DFT-r2SCAN gives K2LiFeH6 (space group P-3m1) a mean electron effective mass of 6.40 m_e.